First-principles data

tetragonal PtPd₉Au₂ in No. 123, In atom occupying a Pd lattice site (In_Pd) (site 2 of 4), 1 in 18; PBEsol; substitutional energy -1.67 eV
tetragonal VRu₂Ga in No. 131; r2SCAN; electronic DOS in a window of about ±0.4 eV centered on the Fermi energy 0.377 states/eV per atom
monoclinic Fe₅Ga in No. 12, (100) slab, 10.3 Å film; r2SCAN; avg. NN distance rNN 2.412 angstrom; vertical distance between the film's topmost and bottommost nuclei 9.170 angstrom; minimum atomic pair distance r_min 2.293 angstrom
rhombohedral Co₄NiCu₂ in No. 166, (112̄0) slab, 6.2 Å film; PBEsol; magnetic moment 1.04 μB per atom
cubic Nb₆PtGe in No. 200, neutral vacant Ge site (Va_Ge), 32-atom cell, from the pure elements; PBEsol; defect formation enthalpy ΔHf 3.82 eV
orthorhombic Sc₂SiS in No. 63, neutral vacant Sc site (Va_Sc) (7-fold site), 32-atom cell; HISS; electronic DOS in a window of about ±0.4 eV centered on the Fermi energy 0.353 states/eV per atom
BaCu₂Al, slab model of the (112̄0) surface, about 13 Å thick (on the ordered crystal's own axes), with Sr for the outermost Ba; PBEsol (remark: doubtful); electronic DOS in a window of about ±0.2 eV centered on the Fermi energy 0.753 states/eV per atom
trigonal In₃Se₂S in No. 156, neutral In antisite on the Se site (In_Se) (site 4 of 4), 48-atom cell; HSE06+D3(BJ); calculated ε(lowest unoccupied) − ε(highest occupied) 0.000 eV; largest single-site spin moment (m_max) 0.193 Bohr magnetons
tetragonal RbNa₂TaSe₄ in No. 121; HSE06; calculated smallest direct gap 2.911 eV
tetragonal Pd₂Cu in No. 139, Fe atom occupying a Cu lattice site (Fe_Cu), 1 in 9; PBEsol (remark: doubtful); cell spin magnetic moment 4.697 Bohr magnetons
monoclinic Ge₂Sb₄SeTe₇ in No. 6, neutral Se antisite on the Sb site (Se_Sb) (site 1 of 4), 28-atom cell, from the pure elements; LDA (remark: doubtful: it includes the strain energy of another functional's geometry); defect formation enthalpy ΔHf 1.10 eV
tetragonal PdNiGe in No. 129; rev-vdW-DF2; electronic DOS in a window of about ±0.4 eV centered on the Fermi energy 0.229 states/eV per atom